At the revTPSS level, CuAg$_{2}$Mo$_{2}$ [I4mm, no. 107] shows a D(E) averaged from about 0.2 eV below to about 0.2 eV above E$_{F}$ of 0.694 states/eV per atom.
At the PBEsol level, alpha-FeSi$_{2}$ (+1% uniaxial strain along [001]) (remark: without LO-TO splitting) shows an ω$_{max}$(Γ) of 535 cm⁻¹.
According to PBEsol+D3(BJ), SnCd$_{4}$Te$_{5}$ [R3m, no. 160] has an E$_{f}$ of -0.18 eV atom⁻¹.
At the LDA level, Sb$_{3}$AlNAs$_{3}$ [Cm, no. 8] (-1.5% biaxial strain in the (001) plane) shows an atomic volume of 23.3 Å³/atom.